Calculations on Au2HgGeS2Se2 (C2) with r2SCAN0 yield a computed smallest direct gap of 3.333 eV.

Calculations on manganese(II) telluride (MnTe) (Cmc21) ([100] axis strained uniaxially by +1.6%) with PBE0-1/3 yield a computed band gap of 4.33 eV. Experiment gives unstrained MnTe (NiAs type, P63/mmc) a band gap of 1.27 eV.